Simulation summary

In2BiBr (Imm2); DFT-PBE (remark: doubtful: it includes the strain energy of another functional's geometry); E_f: -0.3 eV per atom
BaSrCd4Sb4 (P2/m); DFT-r2SCAN; E_f: -0.7 eV per atom
NbMoIrAg (Pmm2, orthorhombic); PET-OMat-S (machine-learned potential); E_f: 0.1 eV per atom
PbSi3C4 (Amm2, orthorhombic), atomic ordering with Imm2 symmetry; PET-OMAD-S (machine-learned potential); E_f: 0.4 eV per atom
fluorite-type SrF2; PET-MAD-S 1.6+D3(BJ) (machine-learned potential); E_f: -4.3 eV per atom; vs experiment: formation enthalpy -1216.3 kJ/mol (298 K)
ZnCdSn2O6 (Cm, monoclinic); DFT-PBE; E_f: -1.4 eV per atom
KBa2Nb3O9 (P-3m1, trigonal); WC; E_f: -3.0 eV per atom
NbMoS4 (Pm, monoclinic); PBE+D3(BJ); E_f: -1.1 eV per atom
Bi2MnFeO6 (R3, rhombohedral); LAK (remark: doubtful: it includes the strain energy of another functional's geometry); E_f: -1.6 eV per atom
SnCSi (C2/m); PET-OMat-S (machine-learned potential); E_f: 0.5 eV per atom
GaGeInO4 (R3m); DFT-r2SCAN; E_f: -1.5 eV per atom
Cr3Si-type Mo3Al; DFT-PBEsol (remark: doubtful: it includes the strain energy of another functional's geometry); E_f: -0.2 eV per atom